Simulation summary

rev-vdW-DF2 predicts that the surface reaction COH_ads → OH_ads + C_ads at the Al-terminated (100) surface of NiAl (remark: the saddle has no imaginary mode on a rigid slab) has a dTS(C-O), breaking bond of 1.63 Å, a net Bader charge of the adsorbate at the transition state of -2.15 e and a zero-point energy correction to the forward activation energy of -0.01 eV.